ZnIn (Fd-3m) | DFT (r2SCAN) | density of states within about 0.2 eV of the Fermi energy 0.360 states/eV per atom
Al3Rh2Mn (P4/mmm), -1.5% equibiaxial strain in (001) | DFT (r2SCAN) | density of states within about 0.2 eV of the Fermi energy 0.266 states/eV per atom | spin polarization around the Fermi energy -10.55 % | highest spin moment of any atom 2.915 μB | E(ε) − E(0) 4.887 meV atom⁻¹ | ⟨σ∥⟩ (tension positive) -3.889 GPa
β-magnesium silver antimonide, +2.25% equibiaxial strain in (100) | SCAN+rVV10 | density of states within about 0.2 eV of the Fermi energy 0.125 states/eV per atom | E(ε) − E(0) 8.040 meV atom⁻¹ | ⟨σ∥⟩ (tension positive) 2.438 GPa
AgZrMg4 (P4/mmm) | SCAN+rVV10 | density of states within about 0.2 eV of the Fermi energy 0.501 states/eV per atom
HfRuIrTl (F-43m), on the lattice of HfRuIrAl | DFT (PBEsol) | density of states within about 0.2 eV of the Fermi energy 0.128 states/eV per atom
HfPd5 (Cmmm) | rev-vdW-DF2 | density of states within about 0.2 eV of the Fermi energy 0.452 states/eV per atom
ZrTi3C2S2 (P3m1) | optB88-vdW | density of states within about 0.2 eV of the Fermi energy 0.272 states/eV per atom
AlGa3Ba (I4mm) | HISS | density of states within about 0.2 eV of the Fermi energy 0.215 states/eV per atom
Nb2ZnCl6 (C2/m) | DFT-LDA | density of states within about 0.2 eV of the Fermi energy 0.286 states/eV per atom
Ga2LiSc (R-3m), at the lattice parameters of ScCuGa2 | DFT (r2SCAN) | density of states within about 0.2 eV of the Fermi energy 0.347 states/eV per atom | mean carrier speed at the Fermi energy 5.634 10⁵ m/s | orientationally averaged unscreened plasma frequency 4.376 eV | ab-plane unscreened plasma frequency 4.353 eV | bare c-axis plasma frequency ωp,c 4.422 eV | directionally averaged resistivity–mean free path product 15.99 10⁻¹⁶ Ω m²
CuMo3 (Immm), at the lattice parameters of Mo3Ag | optB88-vdW | density of states within about 0.2 eV of the Fermi energy 0.873 states/eV per atom | mean carrier speed at the Fermi energy 3.832 10⁵ m/s
Sr2GaAl (R3m) | optB86b-vdW+U | density of states within about 0.2 eV of the Fermi energy 0.555 states/eV per atom
Rh3Sc2Y (P4/mmm) | WC (remark: doubtful) | density of states within about 0.2 eV of the Fermi energy 0.362 states/eV per atom
Zn3Pd2 (R-3m) | r2SCAN+D3(BJ) | density of states within about 0.2 eV of the Fermi energy 0.187 states/eV per atom
Al3PtTa2 (R-3m) | DFT (PBEsol) | density of states within about 0.2 eV of the Fermi energy 0.436 states/eV per atom | Voigt–Reuss–Hill shear modulus 122.5 GPa | aggregate Young's modulus Y (VRH) 302.9 GPa | elastic modulus C11 336.1 GPa | elastic modulus C12 97.42 GPa | elastic modulus C13 117.3 GPa
MgYAg2 (Fm-3m) | N12-SX | density of states within about 0.2 eV of the Fermi energy 0.548 states/eV per atom | mean carrier speed at the Fermi energy 6.794 10⁵ m/s